We ran DD-r2SCAN on a substitutional Bi dopant complexed with a vacancy (BiSi–VSi) in diamond cubic Si (total spin moment of 2 μB in the +1 charge state and 1 μB in the 0 charge state) (remark: the spin is unsure; may be a broken-symmetry spin state; such barriers missed their lab check, and real ones can be far lower) and found that its classical capture barrier from the configuration-coordinate curves (hole capture at charge 0) is 0.16 eV and its Marcus capture barrier (hole capture at charge 0) is 0.02 eV.

We ran DD-r2SCAN on a Ga atom occupying a P lattice site (GaP) in zinc-blende InP in F-43m (spin state with total moment 0 μB for defect charge +4 and 1 μB for defect charge +3, metastable form of the defect at charge +3) (remark: it has rearranged away from the named sites; one charge is never the lowest (negative U); such barriers missed their lab check, and real ones can be far lower) and found that its classical capture barrier from the configuration-coordinate curves (hole capture at charge +3) is 0.00 eV and its Marcus capture barrier (hole capture at charge +3) is 0.00 eV.

When As on N's site in beta-Si3N4 in P63/m (on the N site with 3 Si neighbours at a mean 1.74 Å, net spin 1 μB at charge -3 and 0 μB at charge -4) is calculated with DD-r2SCAN (remark: it has rearranged away from the named sites; one charge is never the lowest (negative U); an unsure charge correction; such barriers missed their lab check, and real ones can be far lower), the classical capture barrier from the configuration-coordinate curves (electron capture at charge -3) is 0.03 eV and the Marcus capture barrier (electron capture at charge -3) is 0.02 eV.

We ran DD-r2SCAN on an In atom occupying a Hf lattice site (InHf) in monoclinic HfO2 in P21/c (total spin moment of 2 μB in the +1 charge state and 1 μB in the 0 charge state) (remark: the same atoms are lower as another defect; the host also self-traps holes; from an extrapolated curve; such barriers missed their lab check, and real ones can be far lower) and found that its classical capture barrier from the configuration-coordinate curves (hole capture at charge 0) is 0.02 eV and its Marcus capture barrier (hole capture at charge 0) is 0.02 eV.

We ran HSE06 on Ru in an interstitial position (Ru_i) in alpha-Al2O3 in R-3c (total spin moment of 0 μB in the +2 charge state and 1 μB in the +1 charge state) (remark: from an extrapolated curve; such barriers missed their lab check, and real ones can be far lower) and found that its classical capture barrier from the configuration-coordinate curves (electron capture at charge +2) is 0.17 eV.

When a S atom occupying an O lattice site complexed with a missing O atom (SO–VO) in α-quartz SiO2 (spin state with total moment 1 μB for defect charge +1 and 0 μB for defect charge 0, metastable form of the defect at charge 0) is calculated with r2SCAN (remark: one charge is never the lowest (negative U); from an extrapolated curve; such barriers missed their lab check, and real ones can be far lower), the classical capture barrier from the configuration-coordinate curves (hole capture at charge 0) is 1.80 eV.

We ran HISS on a B atom occupying a Si lattice site complexed with a missing Si atom (BSi–VSi) in 4H-SiC (both defect sites at hexagonal (h) Si positions, net magnetization 1 μB in charge state 0 and 0 μB in charge state -1) (remark: the same atoms are lower as another defect; may be a broken-symmetry spin state; the spin is unsure; from an extrapolated curve; such barriers missed their lab check, and real ones can be far lower) and found that its classical capture barrier from the configuration-coordinate curves (electron capture at charge 0) is 0.35 eV and its classical capture barrier from the configuration-coordinate curves (hole capture at charge -1) is 0.37 eV.

When a Te atom occupying an O lattice site (TeO) in monoclinic ZrO2 in P21/c (O site, CN = 4 (Zr), d_avg = 2.21 Å, M = 0 μB (q = +6), 1 μB (q = +5)) is calculated with HISS (remark: it has rearranged away from the named sites; one charge is never the lowest (negative U); an unsure charge correction; one vibration describes it poorly; the host also self-traps holes; such barriers missed their lab check, and real ones can be far lower), the classical capture barrier from the configuration-coordinate curves (hole capture at charge +5) is 0.03 eV and the Marcus capture barrier (hole capture at charge +5) is 0.00 eV.

When a B atom occupying a Ga lattice site complexed with a missing Ga atom (BGa–VGa) in hexagonal GaN (total spin moment of 2 μB in the +1 charge state and 3 μB in the 0 charge state) is calculated with r2SCAN (remark: the same atoms are lower as another defect; may be a broken-symmetry spin state; the spin is unsure; such barriers missed their lab check, and real ones can be far lower), the classical capture barrier from the configuration-coordinate curves (hole capture at charge 0) is 0.03 eV and the Marcus capture barrier (hole capture at charge 0) is 0.03 eV.

We ran HSE06 on a Hg atom occupying a Ga lattice site (HgGa) in monoclinic Ga2O3 (Ga site, CN = 6 (O), d_avg = 2.00 Å, M = 2 μB (q = +1), 1 μB (q = 0)) (remark: from an extrapolated curve; such barriers missed their lab check, and real ones can be far lower) and found that its classical capture barrier from the configuration-coordinate curves (electron capture at charge +1) is 1.81 eV.

When a Ga antisite on the Zn site complexed with a missing O atom (GaZn–VO) in InGaZnO4 in P2/m (ordered-cation cell, O site, neighbours 3 In + 1 Zn, d_avg = 2.12 Å, M = 1 μB (q = +2), M = 0 μB (q = +1), metastable at q = +1) is calculated with r2SCAN (remark: one charge is never the lowest (negative U); the pair isn't bound at some charges; one vibration describes it poorly; such barriers missed their lab check, and real ones can be far lower), the classical capture barrier from the configuration-coordinate curves (hole capture at charge +1) is 0.02 eV.